Task: estimate the optB88-vdW//rev-vdW-DF2 result for Ni(PF3)4* dissociation to Ni(PF3)3* and PF3* on the mixed Ni/Si termination of NiSi(010) (b < a < c setting) (remark: this method puts whole depositions too far uphill; the surface itself rearranges).
Answer: ΔE_rxn (species adsorbed separately) -1.42 eV

Q: What does HSE06 at r²SCAN's lattice give for the complex formed by a substitutional Al impurity at the Sc site and a substitutional Al impurity at the Sc site in cubic Sc2O3 (Ia-3) (C1 geometry, q = +1)?
A: The mean Al–O distance over 3 neighbors of the defect Al with the shorter nearest-O distance is 1.883 Å and the average Al–O bond length (5 bonds) for the defect Al atom farther from its nearest O is 1.953 Å.

Q: What does binary-encounter-Bethe (BEB) theory on G0W0 levels//ωB97X-D3(BJ) give for gaseous Si(OH)2(OMe) (name: dihydroxo(methoxo)silicon) (remark: not checked against measurements)?
A: The total electron-impact ionization cross section at 10 eV is 0.178 Å², the total electron-impact ionization cross section at 12 eV is 0.411 Å², the total electron-impact ionization cross section at 15 eV is 1.35 Å², the total electron-impact ionization cross section at 20 eV is 3.60 Å², the total electron-impact ionization cross section at 30 eV is 7.22 Å² and the total electron-impact ionization cross section at 50 eV is 10.5 Å².

Task: estimate the PBEsol on HSE06 geometries result for Sr on Hf's site next to a vacancy of O in HfZrO4 (Pc) (polar orthorhombic phase, Hf and Zr in alternate (001) planes, charge +1, spin 1/2, on the O site with 2 Hf and 1 Zr at a mean 2.11 Å, about C1 symmetry, nucleus: O with 1 Hf at 2.11 Å, 2 Zr at 2.17 to 2.18 Å and 1 Sr at 2.72 Å, 2.67 Å from the atom with the most spin) (remark: this charge is never the stable one).
Answer: isotropic ¹⁷O hyperfine constant A_iso -4.93 MHz, ¹⁷O anisotropic HFCC A_aniso (A∥ = A_iso + 2A_aniso) -4.66 MHz and atomic spin population (Voronoi partitioning) 0.028 electrons

Q: What does LC-ωPBE-D3(BJ)/SMD//B3LYP-D4 give for the cleavage of the Si–Br bond in the Si(SiH3)3–Br cluster model of halogen-etched silicon by OH⁻ in aqueous solution (without additional explicit water molecules, etchant 1 mol L⁻¹, direct path (no adduct)) (remark: this method missed its lab check; with so few waters the separated reactants lie too high, so the etchant seems too reactive)?
A: The free energy of the pre-reaction complex with respect to the isolated reactants at 25 °C is 19.3 kJ mol⁻¹ and the free energy of the product complex with respect to the isolated reactants at 25 °C is -129.8 kJ mol⁻¹.

Task: estimate the r2SCAN meta-GGA result for a Zn atom (bonded to 4 O; 3.70 Å from the defect) at interstitial H (charge +1; as a hydroxyl; nearest metals Zn at 2.3 Å, In at 2.5 Å, In at 2.5 Å, In at 2.7 Å and In at 2.8 Å) in amorphous In-Zn oxide (In:Zn = 1:3) (remark: such values missed their lab check; a learned potential made the glass).
Answer: ⁶⁷Zn quadrupolar coupling constant C_Q 36.0 MHz and EFG asymmetry parameter η 0.74

Q: What does HSE06 on r²SCAN geometries give for a Zn atom (bonded to 5 O; 2.42 Å from the defect) at interstitial H (charge -1; as a hydroxyl; nearest metals Zn at 2.4 Å, Zn at 2.4 Å, Zn at 2.4 Å, Zn at 2.4 Å and In at 2.5 Å) in non-crystalline In-Zn oxide of metal composition In:Zn = 1:2 (remark: such values missed their lab check; a learned potential made the glass; it may ionize in a larger cell; metals trap two of the electrons, and in HSE06 such forms are almost never as stable as charge +1)?
A: The ⁶⁷Zn quadrupolar coupling constant C_Q is -11.3 MHz.

Q: What does HSE06 hybrid DFT give for polar orthorhombic (Pca21) HfO2 with Ca on 6.25% of the cation sites and Ta on 12.5% of the cation sites (stress-free, one quasi-random Hf26Ta4Ca2O64 cell) (remark: not checked against measurements)?
A: The lattice parameter a is 5.249 Å, the b lattice parameter is 5.029 Å and the cell length c is 5.078 Å.

Q: What does PBEsol on HSE06 geometries give for the complex formed by a substitutional vanadium impurity at the Si site and a substitutional Mg impurity at the Si site in 4H-SiC (4H polytype, charge +1, spin 1, on the hexagonal site of Si and the quasi-cubic site of Si, about Cs symmetry, nucleus: V with 4 C at 1.82 to 1.97 Å, part of the defect, 3.82 Å from the atom with the most spin) (remark: not checked against measurements)?
A: The vanadium-51 quadrupolar coupling CQ is 2.03 MHz.

Task: estimate the PBEsol on r²SCAN+rVV10 geometries result for a SrTiO3-based perovskite alloy with 2 Ca on the Sr sublattice and 2 Hf on the Ti sublattice per 8 formula units (one quasirandom arrangement, vanishing stress tensor, sp. gr. P1, pseudocubic directions labeled so that a ≤ b ≤ c) (remark: not checked against measurements).
Answer: mean Born effective charge Z*aa of Ca 2.54 e, average Born dynamical charge of Ca along b 2.49 e, mean Z*cc(Ca) 2.53 e, mean Born effective charge Z*aa of Sr 2.52 e, average Born dynamical charge of Sr along b 2.53 e and mean Z*cc(Sr) 2.56 e

Q: What does harmonic transition-state theory on RPBE//rev-vdW-DF2 give for the reaction BHOC(CF3)(CHC(CF3)(O))* → hfac* + BH* on Rh(100) (hfac: hexafluoroacetylacetonate) (remark: further bonds break past the saddle)?
A: The log10(kf/s⁻¹) at 200 °C is 5.0, the log10(kf/s⁻¹) at 300 °C is 6.4, the log10(kf/s⁻¹) at 400 °C is 7.3 and the log10 of the backward rate constant in site⁻¹ s⁻¹ at 300 °C and unit coverages is 2.2.

Task: estimate the HSE06 hybrid DFT result for the complex formed by a substitutional S impurity at the N site and a substitutional S impurity at the N site in AlN (ground-state configuration in each charge state) (remark: the pair may not be bound; not checked against measurements).
Answer: lowest principal value of the force dipole tensor at defect charge q = +1, Fermi level at the top of the valence band (positive when it dilates the crystal) 31.0 eV, intermediate principal value of the elastic dipole tensor (positive = expansive) for charge state +1, Fermi level at the VBM 31.0 eV and elastic dipole tensor, max. principal value (q = +1, EF at VBM, > 0 for expansion) 42.2 eV

Q: What does HSE06 hybrid DFT give for N in an interstitial position in theta-Al2O3 (C2/m) (minimum-energy geometry along the jump path) (remark: a rival form or path lies close; not checked against measurements)?
A: The V_rel (q = -3, EF = VBM) is 16.1 Å^3 and the V_rel (q = -3, EF = CBM) is -5.8 Å^3.

Task: estimate the HSE06 hybrid DFT result for Ru on Ti's site in rutile TiO2 (P42/mnm) (net spin 1 μB at charge -1 and 0 μB at charge -2) (remark: depends on the cell's size; such energies were too low in their lab check).
Answer: Eem for electron capture at q = -1 (vertical, if radiative) 0.14 eV and vertical optical transition energy for electron ionization at q = -2 1.22 eV

Task: estimate the HSE06 (partly with r²SCAN force constants) + T-matrix and Boltzmann transport result for Fe in an interstitial position in GaN (charge state +1, 3 unpaired electrons, free-carrier scattering neglected, defect concentration 1 × 10²⁰ cm⁻³, directionally averaged) (remark: the same calculation in r2SCAN missed its lab check on dopants that give free carriers; the defect's scattering is probably a little low; leaves out scattering by the defect's spin or reorientation).
Answer: phonon thermal conductivity at room temperature including only the defect's force-constant perturbation and not its mass 120 W/(m K)

Task: estimate the DFT-LDA result for wurtzite AlN with 8.33% In and 8.33% Gd on the cation sublattice (unstressed, disorder represented by a single Al40In4Gd4N48 quasirandom cell).
Answer: longitudinal bulk acoustic wave velocity along the c axis, open circuit 8.85 km/s

Task: estimate the r²SCAN+rVV10 result for the reaction Ta-N + H2S → Ta-SH + H-N of one molecule with one Ta-N bond in a-Ta3N5 (transition state, at a typical 2.09 Å Ta–N bond, attacked Ta bonded to 5 N, leaving N to 4 Ta at 97°, 99° and 148° to the bond) (remark: a learned potential made the glass; other bonds change too; the attacked bond doesn't fully break).
Answer: Bader charge on Ta at the site of attack 2.49 e, AIM charge on the departing nitrogen atom -1.58 e, Bader charge of the sulfur from the molecule -0.45 e and partial charge (Bader) on the transferred H 0.39 e

Q: What does ωB97M-V/SMD//B3LYP-D4 give for the aqueous cleavage of the In-N bond of InCl2(H2O)-NHIn(OH)2(H2O) (a cluster model of InN) by H3PO4 (3 further explicit waters, etchant at 1 mol/L, an alternative to the lowest path found, a path on which the metal first binds the new group) (remark: this method missed its lab check; the metal has fewer neighbors than in many solids, so may react far more easily than its film; the metal may hold too few waters; ωB97M-V's barriers on metals are below measured ones; forms with a further bridge, which can be much lower, were left out)?
A: The effective activation Gibbs energy at 25 °C (maximum rise above the lowest preceding minimum, reactants included) is 74.5 kJ mol⁻¹.

Q: What does G0W0@ωB97X-D3(BJ)//ωB97X-D3(BJ) give for gaseous GeCl2(OH2) (name: aquadichlorogermanium)?
A: The ionisation energy of occupied level 7, counted from the highest, degenerate levels grouped is 14.4 eV, the ionisation energy of occupied level 8, counted from the highest, degenerate levels grouped is 16.2 eV and the ionisation energy of occupied level 9, counted from the highest, degenerate levels grouped is 17.6 eV.

Q: What does HSE06 hybrid DFT give for the complex formed by a substitutional N impurity at the O site and a substitutional Hf impurity at the Si site in α-quartz SiO2 (charge +1, spin 1, about C1 symmetry, nucleus: O with 1 Si at 1.61 Å and 1 Hf at 1.91 Å, 2.78 Å from the atom with the most spin)?
A: The isotropic ¹⁷O hyperfine constant A_iso is -4.81 MHz, the ¹⁷O anisotropic HFCC A_aniso (A∥ = A_iso + 2A_aniso) is -1.86 MHz, the eQV_zz/h at the ¹⁷O nucleus is -2.64 MHz, the EFG asymmetry parameter η is 0.23, the atomic spin population (Voronoi partitioning) is 0.021 electrons and the PAW-sphere s spin population of the atom is 0.001 electrons.

Q: What does DFT-LDA give for a bilayer of PtSSe (Se-Pt-S from the bottom) on PtSSe (S-Pt-Se from the bottom) sliding from AbC AbC to AbC BcA stacking (registry given bottom first, anions in caps) (remark: not checked against measurements)?
A: The in-plane lattice constant held at the single-layer value is 3.596 Å, the Eb for sliding from AbC AbC stacking is 50.06 meV per unit cell, the sliding barrier per unit area out of AbC AbC stacking is 4.470 meV Å⁻², the barrier to interlayer sliding from the AbC BcA stacking order is 11.77 meV per unit cell and the peak shear stress τ_max, sliding from the AbC AbC stacking is 1173 MPa.

Task: estimate the r²SCAN+rVV10 result for the band of the antisymmetric deformation of CH3 bonded to N (12 modes per cell) at the reacting site after the step N-H* + Hf(NMe2)4 → N-Hf(NMe2)3* + HNMe2 on β-Si3N4(10-10) with 4.5 NH2 and 4.5 NH per nm² (1.3 nm² cell) (remark: such values missed their lab check in r2SCAN+rVV10; the product may have lower forms).
Answer: harmonic vibrational frequency (intensity-weighted average) 1480 cm^-1 and harmonic frequency ω of the deuterated analog (D for H) 1065 cm^-1

Q: What does r2SCAN meta-GGA give for interstitial O in amorphous In-Ga-Zn oxide (In:Ga:Zn = 1:2:1) (remark: a learned potential made the glass; not checked against measurements; it may sooner change its charge at some sites; a lower hop is often missed)?
A: The standard deviation over sites of the lowest single-hop barrier (charge -2, the spare oxide ion moves on) is 0.30 eV.

Task: estimate the ωB97M-V/SMD//B3LYP-D4 result for the fourth transition state in the aqueous cleavage of the Si-N bond of Si(NHSiH3)F2-NHSiH3 (a cluster model of silicon nitride) by F⁻ with NH4⁺ (3 further explicit waters, etchant at 1 mol/L, its parts already together, associative path; at this point: Si-N breaks).
Answer: Wiberg index of the scissile Si–N bond to the leaving group 0.09, IAO partial charge of the central Si 1.95 e and charge of the departing N atom in the intrinsic atomic orbital basis -1.00 e

Task: estimate the HSE06-D3(BJ)//r²SCAN+rVV10 with a ωB97M-V cluster correction result for the etch step (*Ge)SiBr3 + HCl(g) → *GeH + SiBr3Cl(g) (HCl breaking the last Si-Ge back bond) on H-terminated Ge(111) (one H per surface Ge atom) (1.25 nm² supercell) (remark: not checked against measurements).
Answer: pre-reaction adsorption energy (negative = favorable) -0.23 eV, ΣE(isolated products) − ΣE(isolated reactants) -0.05 eV, energy change on forming the adsorbed products from the separated reactants -0.50 eV and energy required to desorb the volatile reaction product 0.45 eV

Task: estimate the HSE06 on r²SCAN geometries result for an O atom (bonded to 1 Ga and 2 Zn; 3.56 Å from the defect) at interstitial H (charge +1; as a hydroxyl; nearest metals Ga at 2.3 Å, Zn at 2.3 Å, Ga at 2.6 Å, Ga at 2.7 Å and Ga at 2.8 Å) in non-crystalline Ga-Zn oxide of metal composition Ga:Zn = 5:1 (remark: such values missed their lab check; a learned potential made the glass; includes a lasting rearrangement of the glass).
Answer: ¹⁷O NMR quadrupolar coupling parameter C_Q 4.87 MHz

Task: estimate the r2SCAN meta-GGA result for substitutional Sn in Hf (P63/mmc) (remark: not checked against measurements).
Answer: E_sol(Sn) vs. bulk Sn -0.96 eV

Task: estimate the LAK on r²SCAN geometries result for an O atom (bonded to 3 In and 1 Zn; 3.63 Å from the defect) at an O vacancy (charge 0; the missing O was bonded to 1 In and 2 Zn; nearest metals Zn at 1.7 Å, In at 1.8 Å, Zn at 2.4 Å, In at 3.5 Å and In at 3.5 Å) in non-crystalline In-Zn oxide of metal composition In:Zn = 2:1 (remark: such values missed their lab check; a learned potential made the glass; includes a lasting rearrangement of the glass).
Answer: ¹⁷O NMR quadrupolar coupling parameter C_Q 1.46 MHz

Q: What does r2SCAN meta-GGA give for an O atom (bonded to 3 In and 1 Ga; 3.99 Å from the defect) at an O vacancy holding one H (charge +1; as H on metal; the missing O was bonded to 3 In and 1 Ga; nearest metals Ga at 2.0 Å, In at 2.1 Å, In at 2.2 Å, In at 2.4 Å and In at 3.6 Å) in non-crystalline In-Ga oxide of metal composition In:Ga = 3:1 (remark: such values missed their lab check; a learned potential made the glass)?
A: The ¹⁷O NMR quadrupolar coupling parameter C_Q is 2.22 MHz and the EFG asymmetry parameter η is 0.73.

Task: estimate the PBE0-D3(BJ)//ωB97X-D3(BJ) result for the product complex of the gas-phase ligand exchange Rh(acac)(cod) + SiH3N(CH3)2 → Rh(N(CH3)2)(cod) + SiH3OC(CH3)(CHC(CH3)(O)) (singlet; acac: acetylacetonate, cod: 1,5-cyclooctadiene) (remark: not checked against measurements).
Answer: ΔH_298 with respect to the isolated reactants -36.4 kJ mol⁻¹

Task: estimate the binary-encounter-Bethe (BEB) theory on G0W0 levels//ωB97X-D3(BJ) result for gaseous Li(Me-amd) (name: (N,N'-dimethylacetamidinato)lithium) (remark: not checked against measurements).
Answer: electron kinetic energy at the ionisation cross-section peak (E_peak) 70 eV

Task: estimate the ωB97M-V//ωB97X-D3(BJ) result for the gas-phase ion-pair formation e⁻ + AlCl2(iPr-amd) → AlCl(iPr-amd)⁺ + Cl⁻ + e⁻ (iPr-amd: N,N'-diisopropylacetamidinato) (remark: not checked against measurements).
Answer: thermochemical reaction threshold ΔE(0 K) 7.15 eV